Computed values

ordered Ba2.5Sr0.5Pt2 [C2/m, monoclinic] by r2SCAN → plasma energy ħω_p 2.03 eV, Fermi-surface rms average of vF 3.84 ×10⁵ m/s, ρ0λ product 48.9 ×10⁻¹⁶ Ω m², minimum unscreened plasma frequency 1.88 eV, largest intraband plasma frequency 2.17 eV, ρλ product along the best axis 44.2 ×10⁻¹⁶ Ω m²
La3Mg2Zn [P4/mmm, tetragonal] by r2SCAN (remark: metallic, and in good metals electrons carry most of the heat) → Pugh's ratio B/G 1.91, longitudinal sound velocity vL 3.63 km s⁻¹, sound velocity vT (shear mode) 2.01 km s⁻¹, average sound velocity 2.24 km s⁻¹, θ_Debye 216 K, minimum lattice thermal conductivity κ_min 0.44 W/m-K
SrCu2CdF8 [I-4, tetragonal] by r2SCAN → formation energy from the elements -2.5 eV/atom
Mg4PdAgAu2 [R-3m, rhombohedral] by r2SCAN → formation energy from the elements -0.6 eV/atom
RbCdBr3 [Pnma] by HSE06 → calculated energy band gap 4.1 eV
Cs2PO4 [P2_1/m, monoclinic] by r2SCAN+rVV10 → me* 5.90 m₀
La4NiAl [P21/m] by r2SCAN → La 5d partial density of states at the Fermi level per eV per La atom 0.95, La 4f partial density of states at the Fermi level per eV per La atom 0.10, Ni 3d partial density of states at the Fermi level per eV per Ni atom 0.31, Al 3p partial density of states at the Fermi level per eV per Al atom 0.51
CeRhSn [P-62m] by r2SCAN → average Bader volume of Ce 20.4 Å3, average Bader volume of Rh 22.6 Å3, average Bader volume of Sn 22.9 Å3
ScHf3Ni2 [Pmc2_1, orthorhombic] by r2SCAN → average Bader volume of Sc 11.9 Å3, average Bader volume of Hf 16.9 Å3, average Bader volume of Ni 23.3 Å3
Mg4Pt2Au [R-3m, rhombohedral] by r2SCAN → first-neighbor distance r(Mg–Pt) 2.66 Å, first-neighbor distance r(Mg–Au) 2.79 Å
FeCo3B4 [Pm, monoclinic] by r2SCAN → DOS at EF 0.27 per eV per atom
C14H16N8O4Pt [P-1, triclinic] by r2SCAN+rVV10 → bulk modulus K 13 GPa
CuSbSe [P2_13, cubic] by r2SCAN → plasma energy ħω_p 2.59 eV, Fermi-surface rms average of vF 3.17 ×10⁵ m/s, ρ0λ product 25.0 ×10⁻¹⁶ Ω m²
Cs2AgGdCl6 [Fm-3m, cubic] by r2SCAN+rVV10 → average gadolinium spin moment with its induced spin polarisation included 7 μB
SrRuTaO6 [P312, trigonal] by r2SCAN → average ruthenium spin moment with its induced spin polarisation included 3 μB
Ca6Al2N [I4/mmm, tetragonal] by r2SCAN → DOS at EF 0.69 per eV per atom
Nb5SnB2 [I4/mcm, tetragonal] by r2SCAN → real dielectric function ε1(633 nm) 2.8, imaginary dielectric function ε2(633 nm) 23
MgNiAl [Pnma] by r2SCAN → Ni 3d partial density of states at the Fermi level per eV per Ni atom 0.39, Al 3p partial density of states at the Fermi level per eV per Al atom 0.49
W2Co5Rh [Amm2, orthorhombic] by r2SCAN → elastic modulus c44 140 GPa, elastic modulus c55 111 GPa, elastic modulus c66 114 GPa
CsLiPaS3 [Cmcm, orthorhombic] by r2SCAN+rVV10 → net magnetization 0.0 Bohr magnetons per atom
Ag2TeO4 [Pbam, orthorhombic] by r2SCAN → modulus of rigidity 17.2 GPa, elastic modulus (E) 48.8 GPa, Poisson ratio (ν) 0.42, density 7.17 g cm⁻³, bulk modulus under hydrostatic loading 97.3 GPa, elastic anisotropy (universal index) 5.5
Ag2SnSe3 [Imm2, orthorhombic] by r2SCAN+rVV10 → EFG Vzz (Ag) 3.26 ×10²¹ V/m², ηQ(Ag) 0.22, EFG Vzz (Sn) -12.5 ×10²¹ V/m², ηQ(Sn) 0.42
NaLi6IrO6 [C2/m] by r2SCAN → average iridium spin moment with its induced spin polarisation included 2 μB
NaFeW2O8 [P2/c, monoclinic] by r2SCAN+U → energy separation to the next valence band of the same spin 0.06 eV
Zr3PtN [Cmcm] by r2SCAN → lightness in the CIE L*a*b* color space 78, color coordinate a* -2, color parameter b* 6, C* (CIELAB color) 7
ZrPd4Au4 [I4/mmm, tetragonal] by r2SCAN → formation energy from the elements -0.4 eV/atom
SrTeS3 [Pnma, orthorhombic] by r2SCAN+rVV10 → per-atom electron population of the occupied Te(5s) states 1.8, occupied Te 5s band center relative to the valence band maximum -11.72 eV, per-atom electron population of the occupied Te(5p) states 3.2, per-atom electron population of the occupied S(3p) states 4.8, occupied S 3p band center relative to the valence band maximum -2.19 eV
La2Ru2Sn2N [C2/m] by r2SCAN → per-atom electron population of the occupied Sn(5s) states 1.3, mean energy of the filled tin 5s states measured from the Fermi level -7.79 eV, per-atom electron population of the occupied Sn(5p) states 2.7, mean energy of the filled tin 5p states measured from the Fermi level -2.70 eV, per-atom electron population of the occupied N(2p) states 3.8, mean energy of the filled nitrogen 2p states measured from the Fermi level -5.56 eV
Tl3WBr8 [Cmc2_1, orthorhombic] by r2SCAN+U+rVV10 → m(W) 1.28 μB
TiAu8Al2 [C2/m, monoclinic] by r2SCAN → plasma energy ħω_p 3.68 eV, Fermi-surface rms average of vF 5.41 ×10⁵ m/s, ρ0λ product 21.3 ×10⁻¹⁶ Ω m², minimum unscreened plasma frequency 3.03 eV, largest intraband plasma frequency 4.53 eV, ρλ product along the best axis 14.6 ×10⁻¹⁶ Ω m²
Rb4TiO4 [P-1] by r2SCAN → EFG Vzz (Ti) 1.90 ×10²¹ V/m², ηQ(Ti) 0.91, abs(CQ) for Ti 11.4 MHz, highest Ti NQR frequency 2.22 MHz
C14H10CdO6 [P2/c, monoclinic] by HSE06 → calculated Eg (direct) 3.95 eV, calculated fundamental gap including spin–orbit effects 3.94 eV